DFT results

At the r²SCAN level, Ca2Pt2ZnIn3 (space group #8) shows a stiffness matrix element C46 of 1.4 GPa. At the r2SCAN shifted to the HSE06 gap level, Ca2Nb2O7 (space group #4) shows a refractive index along c* at a wavelength of 589 nm of 2.12, a na(589 nm) of 2.13 and a b-axis refractive index at 589 nm of 2.18. When Ca2Nb2O7 (P21) is measured, the refractive index is 1.97 (single crystal, least principal value). According to r2SCAN+rVV10, SrHfBi2 (space group #166) has a reflectance at 450 nm of 39 %, a reflectance at 550 nm of 33 %, a reflectance at 633 nm of 42 % and a reflectance at 650 nm of 46 %. At the r²SCAN level, La3AsO7 (space group Cmcm) shows a V/N of 14.5 Å³/atom. At the r2SCAN+rVV10 shifted to the HSE06 gap level, PF5 (space group #194) shows a real part of the refractive index at 589 nm with the electric field perpendicular to c of 1.36 and an index of refraction for c-polarized light (589 nm) of 1.37. According to r2SCAN+rVV10, Nb2NiSe4S2 (space group #12) has a 3d-projected local density of states at the Fermi level per eV per nickel atom of 0.23, a 4d-projected local density of states at the Fermi level per eV per niobium atom of 0.45, a 4p-projected local density of states at the Fermi level per eV per selenium atom of 0.10 and a 3p-projected local density of states at the Fermi level per eV per sulfur atom of 0.094. According to r2SCAN+rVV10, C28H26N2O4Ti (space group #5) has a Bader partial charge averaged over N sites of -1.55 e, a Bader partial charge averaged over H sites of 0.07 e, a Bader partial charge averaged over Ti sites of 1.95 e, a Bader partial charge averaged over C sites of 0.15 e and a Bader partial charge averaged over O sites of -1.20 e. According to r²SCAN, Y3Co6Ga2 (space group #229) has a Vzz at the Y nucleus of 4.60 ×10²¹ V/m², an asymmetry parameter η of the Y EFG tensor of 0.00, a Vzz at the Co nucleus of 1.10 ×10²¹ V/m², an asymmetry parameter η of the Co EFG tensor of 0.79, a modulus of the cobalt nuclear quadrupole coupling e²Qq/h of 11.1 MHz and a highest nuclear quadrupole resonance frequency of cobalt of 2.23 MHz. According to r²SCAN, marcasite-type FeSe2 (space group Pnnm) has an electron effective mass m* of 1.60 m_e. At the r2SCAN shifted to the HSE06 gap level, Ac(OH)3 (space group #176) shows a real part of the refractive index at 589 nm with the electric field perpendicular to c of 1.71 and an index of refraction for c-polarized light (589 nm) of 1.73. According to r²SCAN, CsTl(BH4)2 (space group #166) has a bandgap pressure coefficient αP of -55.9 meV/GPa, a computed band-gap deformation potential dE_g/d ln V of 0.83 eV, a computed rate of change of the minimum vertical gap with the natural logarithm of volume of 1.27 eV and a bulk modulus of 14.8 GPa. At the r2SCAN+SOC level, PON9 (space group #14) shows a VB spin splitting of 0.00 meV, a valence-band spin-splitting coefficient α of 0.00 eV Å, a conduction-band spin splitting Δc of 0.00 meV and a CB spin-splitting coefficient α of 0.00 eV Å. According to r2SCAN+rVV10, Ba2Pd2Bi3 (space group #63) has a Bader partial charge averaged over Ba sites of 1.21 e, a Bader partial charge averaged over Pd sites of -0.49 e and a Bader partial charge averaged over Bi sites of -0.48 e. At the r²SCAN level, LaRhH2 (space group P4/mmm) shows a Vzz at the La nucleus of -3.11 ×10²¹ V/m², an asymmetry parameter η of the La EFG tensor of 0.00, a modulus of the lanthanum nuclear quadrupole coupling e²Qq/h of 15.5 MHz, a highest nuclear quadrupole resonance frequency of lanthanum of 3.32 MHz, a Vzz at the Rh nucleus of 7.42 ×10²¹ V/m² and an asymmetry parameter η of the Rh EFG tensor of 0.00. At the r²SCAN level, K5HF4 (space group #12) shows an enthalpy of formation of -2.40 eV per atom. According to r²SCAN, Th2In (space group #140) has a G-modulus of 28.1 GPa, an elastic modulus (E) of 74.0 GPa, a negative ratio of transverse to axial strain of 0.32, a mass per unit volume of 10.4 g cm⁻³, a bulk modulus of 68.2 GPa and a universal elastic anisotropy (AU) of 0.25. At the r²SCAN level, Pt4CuZn5 (space group #123) shows a Fermi-level density of states g(EF) in the presence of SOC of 0.24 per eV per atom and a cohesive energy per atom with spin-orbit coupling (SOC) of 3.67 eV per atom. According to r²SCAN, Ca2Co2Sn2C (space group #12) has a G-modulus of 35.8 GPa, an elastic modulus (E) of 92.0 GPa, a negative ratio of transverse to axial strain of 0.29, a mass per unit volume of 5.46 g cm⁻³, a bulk modulus of 70.9 GPa and a universal elastic anisotropy (AU) of 0.34. At the r²SCAN level, WRu3 (space group #194) shows a 5d-projected local density of states at the Fermi level per eV per tungsten atom of 0.63 and a 4d-projected local density of states at the Fermi level per eV per ruthenium atom of 0.98. According to r²SCAN, Dy6SeO12 (space group #148) (remark: 4f levels left out) has a distance to the convex hull of 7 meV/atom and a mass per unit volume of 8.29 g cm⁻³. At the r²SCAN level, Au2InTe (space group #123) shows a N(EF) of 0.37 per eV per atom. According to r²SCAN, Ca2Mn12As7 (space group P-6) has a N(EF) of 0.42 per eV per atom. At the r²SCAN level, Ta3RuRh2 (space group Imma) shows an interband ε2 averaged over 800–2500 nm of 31. At the r2SCAN+rVV10 level, Ca2LaPaSe6 (space group #146) shows an electron density-of-states effective mass of 34 m_e, an effective conduction band density of states (300 K) of 4.9e+21 cm⁻³, a CB1–CB2 separation of 0.16 eV, an effective hole mass of 3.4 m_e, a density of states effective mass of holes of 11 m_e and an effective density of states for holes at T = 300 K of 8.7e+20 cm⁻³.